First-principles data

Pt₂Cu₄Al₉ [R3] / WC / density of states within about 0.4 eV of the Fermi level: 0.233 states/eV per atom
Y2CS [R-3m], neutral C vacancy, 28-atom cell / PBEsol / density of states within about 0.4 eV of the Fermi level: 0.200 states/eV per atom
Sn5HgSe6 [C2/m] / r2SCAN / density of states within about 0.4 eV of the Fermi level: 0.256 states/eV per atom
MgY₄Ga₃ [P4/mmm], neutral Y(Ga) (site 1 of 3), supercell size: 32 atoms / LDA / density of states within about 0.4 eV of the Fermi level: 0.848 states/eV per atom